Calculations on H diffusion along the Σ17 (530)[001] symmetric tilt grain boundary in bcc Mo with r²SCAN (remark: this method missed its lab check) yield an Ea along [001], with any defect formation energy included of 0.30 eV, an Ea along [3-50], with any defect formation energy included of 0.72 eV, a minimum activation energy over directions, referenced to bulk diffusion of 0.13 eV and a ΔQ + E_seg for the direction of lowest activation energy, with ΔQ = Qgb − Q_bulk of -0.66 eV.
With r²SCAN-D4 on a saddle from the learned potential OrbMol-v2, we obtain for the gas-phase ligand exchange Ir(EtCp)(cod) + AlCl3 → Ir(cod)Cl + Al(EtCp)Cl2 (cod: 1,5-cyclooctadiene) (remark: not checked against measurements; DFT didn't confirm this saddle) a TS electronic energy relative to the isolated reactants (singlet surface, step 1 of 2) of 0.8 kJ/mol.
Calculations on the reaction Hf(N(CH3)2)3Cp(g) + 2 SiH3Cl(g) → HfSi(s) + SiCl2(g) + 4 C2H4(g) + 3 HCN(g) + 5 H2(g) with RPBE//rev-vdW-DF2 (remark: this method missed its lab check, putting depositions too far uphill) yield a reaction energy (electronic) of 7.62 eV, a Gibbs free energy of reaction at 200 °C and 1 bar partial pressure of each gas of -0.25 eV, a Gibbs free energy of reaction at 300 °C and 1 bar partial pressure of each gas of -1.67 eV and a Gibbs free energy of reaction at 400 °C and 1 bar partial pressure of each gas of -3.09 eV.
With RPBE//r²SCAN+rVV10, we obtain for the removal of one surface atom as NH3(g) on GaN(10-10), with one F on each top Ga and one H on each top N, after adsorbing 8.1 HF per nm² (0.99 nm² cell) (remark: not checked against measurements; a rebuilt layer, which a real surface needn't reach; an upper bound) a removal energy at the easiest site found, with any ligands taken from the surface of 0.59 eV.
Calculations on Ti-doped 3C-SiC (F-43m) with 6.25% of the Si sites substituted (3.0×10²¹ cm⁻³) (periodic array of neutral dopants, at the undoped r2SCAN lattice, no spin-orbit coupling) with r²SCAN (remark: the same calculation in HSE06 missed its lab check) yield a computed ΔEg on doping (host-like band edges) of 0.234 eV.
With PBE0-D3(BJ)//ωB97X-D3(BJ), we obtain for the gas-phase protolysis Pt(CH3)2(cod) + (CH3)2NNH2 → Pt(CH3N(CH3)NH)(CH3)(cod) + CH4 (cod: 1,5-cyclooctadiene) (remark: the same calculation in ωB97M-V missed its lab check on transition metals' reaction enthalpies) a heat of reaction ΔH at 298 K of -41.3 kJ/mol.
With PBE0-D3(BJ) on r²SCAN+rVV10 geometries, we obtain for one HF molecule in As2Se3 glass (at one cell's bottleneck, centred 2.06 Å from the nearest atom of the undisturbed glass, closest contact H to Se 2.03 Å) (remark: not checked against measurements; a learned potential made the glass; a lower path may be missing) a percolation barrier for permeation through the glass, measured from the free gas of 0.39 eV and a bottleneck energy of the easiest diffusion path through the glass, relative to the most stable site of 0.83 eV.
With rev-vdW-DF2, we obtain for CH3C(CH3)N adspecies on the Al termination of NiAl(100) a sum of net atomic Bader charges over the adsorbate of -0.96 e, a ΔWF on adsorption, 1.0 nm² per adsorbate of -0.83 eV and a highest harmonic vibrational frequency of the adsorbate of 3010 cm-1.
With r²SCAN on r²SCAN+rVV10 geometries, we obtain for a free-standing HfO2 slab (parent phase: tetragonal P42/nmc, orientation: (112), cation layers: 8) (indexed on a 3.6 × 3.6 × 5.2 Å cell, with 2 H2O taken up on each face per 36 Å² cell) (remark: not checked against measurements; it may have no barrier to the lower form; sensitive to the arrangement of H; only metastable) a magnitude of the vacuum-level offset between the two faces of 0.02 eV.
With HSE, we obtain for the (W_Hf–Sc_Hf) defect complex in HfZrO4 (HZO) (space group Pc, no. 7) (polar orthorhombic phase, Hf and Zr in alternate (001) planes, charge 0, spin 1/2, about C1 symmetry, nucleus: Zr with 7 O at 2.03 to 2.27 Å, 3.41 Å from the atom with the most spin) (remark: hardly checked against measurements for such a metal; the isotropic part is numerically unsure by about 3 MHz; the isotropic part lacks core polarization) a zirconium-91 principal hyperfine coupling (smallest in magnitude) of -6.56 MHz, an intermediate-magnitude principal value of the ⁹¹Zr hyperfine tensor of -7.28 MHz and a largest-magnitude principal value of the ⁹¹Zr hyperfine tensor of -9.12 MHz.
With harmonic transition-state theory on RPBE//rev-vdW-DF2, we obtain for the fragmentation of surface-bound SiH3CH2CHCH2 into CH2CHCH2 and SiH3 adsorbates on NiSi(010) (Ni and Si in the terminating layer, unit cell edges b < a < c) (remark: a pose with a barely broken bond is lower; a much lower path may exist) a 300 °C reverse rate constant per site at unit coverages, log10(k/s⁻¹) of 4.2.
With harmonic transition-state theory on optB88-vdW//rev-vdW-DF2, we obtain for the reaction Rh(EtCp)(cod)* → Rh(cyclo[C(CHCH3)CHCHCHCH])(cod)* + H* on Rh(111) precovered with 7.6 O per nm² (1.57 nm² cell, cod: 1,5-cyclooctadiene) (remark: the same calculation in rev-vdW-DF2 missed its lab check on clean surfaces' barriers; includes a transfer of charge that depends on the cell, and is probably overstated; the layer has a lower arrangement that the search missed; the layer rearranges into a higher form than its reference, and a lower one may exist; the search may have missed a lower arrangement of the layer; may be too fast, as any rise to the separated fragments isn't counted) a log10 of the forward rate constant in s⁻¹ at 200 °C of 1.8, a log10 of the forward rate constant in s⁻¹ at 300 °C of 3.6 and a log10 of the forward rate constant in s⁻¹ at 400 °C of 4.9.